- Ce2Cu3Zn (Cm): MACE-MPA-0 (machine-learned potential) heat of formation -0.19 eV per atom
- CdMg3SeTe2S (Pmm2): GGA-PBEsol bulk elastic modulus 44 GPa
- ordered TiGe0.5Si1.5 (C2): optB88-vdW D(E) averaged from about 0.4 eV below to about 0.4 eV above EF 0.363 states/eV per atom
- Ag1 Ba1 Ni1 P2 (I-4m2): GGA-PBEsol volume per atom 19.5 A^3/atom
- Ge1 Ni1 Pt1 Si1 (P21/m): GGA-PBEsol lattice parameter along the a axis 5.314 Å, lattice parameter b 3.537 Å, lattice parameter c 5.994 Å, mass density 10.45 g/cc, mean nearest-neighbor separation 2.361 Å, β (conventional cell) 90.11 deg
- ZnRh2O4 (Fd-3m), neutral Rh vacancy, 56-atom cell, from the pure elements: RPBE (remark: doubtful: it includes the strain energy of another functional's geometry) formation energy E_f 0.51 eV
- PtSe2 (platinum diselenide), two-dimensional (2D) nanosheet: HSE theoretical maximum gap around the Fermi energy 1.998 eV, theoretical HOMO-LUMO gap 1.998 eV
- Ba2 Ca1 O12 Pb1 Ti4 (I4/mmm): LDA+U (remark: doubtful: it includes the strain energy of another functional's geometry) alloy formation enthalpy from the P4/mmm parent compounds BaCaTi2O6 and BaPbTi2O6 2.167 meV atom⁻¹